Crystal & Symmetry & Case & Functional & Remark & Result \\
\hline
B2 AlRh & - & - & SCAN & doubtful & density of states within about 0.2 eV of the Fermi level 0.221 states/eV per atom; mean Fermi velocity 6.153 10⁵ m/s \\
LiGaCl₄ (lithium tetrachlorogallate) & C2/m & - & PBE+D3(BJ) & - & volume 21.0 Å³ per atom \\
SnSi3CGe3 & Cm & - & LDA & doubtful: it includes the strain energy of another functional's geometry & formation energy 0.16 eV per atom \\
pyrochlore Y2Hf2O7 & Fd-3m & -2% uniaxial strain along [001] & r²SCAN & - & density 7.636 g/cm³; mean distance to the nearest neighbour 2.108 Å; shortest distance from O to its first shell of neighbours 2.052 Å; longest distance from O to its first shell of neighbours 2.252 Å; mean transverse strain 0.510 % \\
CdZnS2 & R3m & +2.25% shear strain between [11-20] and [1-100] & Stillinger-Weber (force field) & - & energy relative to the unstrained cell 1.529 meV/atom; shear stress 0.978 GPa \\
In₂NP & P3m1 & - & PBE+D3(BJ) & - & volume 20.3 Å³ per atom \\
Rb2CdF2Cl2 & P4/mmm & on the lattice of K2CdF2Cl2 & PBE0 & - & theoretical band gap 5.54 eV \\
Hf₂Zr₂S₃Se₅ & - & 2D sheet & LDA & doubtful & ionization potential 6.01 eV \\